Simulation summary

C2N2S3 in Pnma; r2SCAN+D3(BJ); E_form 0.4 eV per atom
PbZnCdO₄ in No. 10; LDA (remark: doubtful: it includes the strain energy of another functional's geometry); E_form -1.3 eV per atom
NbScSr₂O₆ in No. 87; r2SCAN+rVV10 (remark: doubtful: it includes the strain energy of another functional's geometry); E_form -3.5 eV per atom
CaTiGe2O7 in C2; r2SCAN; E_form -2.6 eV per atom
Zr₅Se₈Te₂ in No. 156; rMS-RPBEl (remark: doubtful: it includes the strain energy of another functional's geometry); E_form -1.2 eV per atom
Hg₆STe₅ in No. 156; rSCAN (remark: doubtful: it includes the strain energy of another functional's geometry); E_form -0.2 eV per atom
AlGaTe₂ in No. 187; rev-vdW-DF2; E_form -0.3 eV per atom
Ni₇Pt in No. 187; RPA@PBEsol (remark: doubtful: it includes the strain energy of another functional's geometry); E_form 0.0 eV per atom
PdPt₄MgSb in No. 123; rev-vdW-DF2 (remark: doubtful: it includes the strain energy of another functional's geometry); E_form -0.5 eV per atom
Sn₂InAlBa₄Sb₂ in No. 6; r2SCAN (remark: doubtful: it includes the strain energy of another functional's geometry); E_form -0.8 eV per atom
ZnMgSrSi₂ in No. 82; SCAN+rVV10 (remark: doubtful: it includes the strain energy of another functional's geometry); E_form -0.3 eV per atom
Ru₃TaO₈ in No. 148; PBEsol; E_form -1.4 eV per atom
AlIn₄P₄As in No. 160; WC (remark: doubtful: it includes the strain energy of another functional's geometry); E_form -0.3 eV per atom
Sn₄CuLiScHf in No. 25; PET-OMat-S (machine-learned potential); E_form -0.3 eV per atom
PoSbBr in No. 156; vdW-DF-cx; E_form -0.5 eV per atom
HfPdAgAl in P-43m; MACE-MPA-0 (machine-learned potential); E_form -0.5 eV per atom
Nb₂FeBa₃O₉ in No. 164; PBEsol; E_form -2.8 eV per atom
Ca₃PSb in No. 59; r2SCAN; E_form -1.3 eV per atom
AsSb in C2/m; HSE06+D3(BJ) (remark: doubtful: it includes the strain energy of another functional's geometry); E_form 0.0 eV per atom
SnCd₂MgO₄ in No. 44; LDA (remark: doubtful: it includes the strain energy of another functional's geometry); E_form -1.4 eV per atom
In₂Cu₂O₂SSe in No. 99; LDA; E_form -0.8 eV per atom
BaAg2GeSi in I4mm; PET-OMat-S (machine-learned potential); E_form -0.3 eV per atom
BSc₃N₄ in No. 44; r2SCAN; E_form -1.4 eV per atom
IrSBr in No. 59; LDA (remark: doubtful: it includes the strain energy of another functional's geometry); E_form -0.6 eV per atom
CoZrNbSi₂ in No. 12; MS-PBEl (remark: doubtful: it includes the strain energy of another functional's geometry); E_form -0.8 eV per atom
ZnIr₂Hf₂ in No. 127; AM05 (remark: doubtful: it includes the strain energy of another functional's geometry); E_form -0.6 eV per atom
PbGa₃Co₄ in No. 166; HSE06; E_form 0.3 eV per atom
Ni₄ZrHf₂As₄ in No. 121; HSE06 (remark: doubtful: it includes the strain energy of another functional's geometry); E_form -0.9 eV per atom
Ga₂Mn in No. 123; optB88-vdW; E_form -0.1 eV per atom
Hg4ZnS4Se in R3m; r2SCAN; E_form -0.3 eV per atom
Ni₄Fe in No. 87; r2SCAN; E_form -0.1 eV per atom
PdMn₃ in No. 44; MACE-MPA-0 (machine-learned potential); E_form 0.1 eV per atom